compound & space group & functional & elastic constant C44 [GPa] & Poisson's ratio (Hill average) & longitudinal speed of sound in a polycrystal [km/s] & transverse speed of sound in a polycrystal [km/s] & elastic Debye temperature [K] \\
\hline
Sr3NiNb2O9 & P-3m1 & MACE-MPA-0 (machine-learned potential) & 70.16 & 0.281 & 6.579 & 3.630 & 509.0 \\